Calculated properties

| crystal | space group | system | method | result |
|---|---|---|---|---|
| FeH$_7$K$_2$ | Imm2 | nonmagnetic calculation | DFT (r2SCAN) | ΔH$_f$ -0.05 eV atom⁻¹ |
| Zn5Te4S | I-4m2 | - | DFT-PBEsol | theoretical E$_g$ 1.09 eV |